| compound | theory | average DOS within approximately ±0.4 eV of the Fermi level [states/eV per atom] |
|---|---|---|
| fcc Al | DFT-PBEsol | 0.412 |